Simulation summary

| Compound | Case | Theory | Remark | Mg 2p3/2 XPS peak position on a binding-energy scale zeroed at the adsorbate-free surface's vacuum level and calibrated with one measured line [eV] |
|---|---|---|---|---|
| pristine MgO(100) | surface Mg atom (bonded to 5 O, and to Cl of the adsorbate; level with the adsorbate-free surface's top heavy atom; one of 4 alike) beside intact adsorbed HfCl4, coverage = 0.71/nm2 | r²SCAN ΔSCF on r²SCAN+rVV10 geometries | its lab check passed, but had no case like this; its calibration, in a metal, may not carry over; a bond of the surface opens | 54.02 |